Compound, Space group, Theory, Remark, Bulk modulus B [GPa], measured
WHfVO6, P312, r2SCAN, not the ground state, 231, -
iron monosilicide, "R-3m, no. 166", PBEsol, -, 259, FeSi (bcc-type cubic): bulk modulus 225 GPa (300 K)
Rb₄AuICl₂, "P2/m, no. 10", MACE-MPA-0 (machine-learned potential), -, 13, -
SrIrRhB₂, "I-4m2, no. 119", PBEsol, -, 103, -
ZnAlBTe₄, "I-4, no. 82", PBEsol, -, 41, -
V₄Mn₅Os, "Cmmm, no. 65", PBEsol, -, 263, -
Ca₆Mg₂N, "Fm-3m, no. 225", LDA, -, 31, -
SrPbCu2O2Te2, P3m1, rVV10, -, 53, -
K₂H₂S, "C2/c, no. 15", MACE-MPA-0 (machine-learned potential), -, 21, -
Rb₂LiRhBr₆, "P-3m1, no. 164", SevenNet-0+D3(BJ) (machine-learned potential), -, 14, -
H₅NBr₂, "Imm2, no. 44", PBEsol+D3(BJ), -, 18, -
Ta2Hf5, I4/mmm, PBEsol, -, 123, -
Ti₄AuZnC₂, "P-6m2, no. 187", SevenNet-0 (machine-learned potential), -, 114, -
Cu₂CdTiSTe₃, "Cm, no. 8", SevenNet-0 (machine-learned potential), -, 44, -
Al7P4Sb3, R3m, PBEsol, -, 68, -
Ta₈Ag, "I4/mmm, no. 139", PET-OMat-S (machine-learned potential), -, 174, -